First-principles data

TlPb2PuBr8 (P2/m) by r2SCAN+U -> abs(m_spin) on Pu (SOC) 4.64 Bohr magnetons, total spin magnetic moment with spin-orbit coupling 4.85 μB per formula unit
PdCrSnO6 (P42nm) by DFT-r2SCAN -> abs(m_spin) on Cr (SOC) 1.69 Bohr magnetons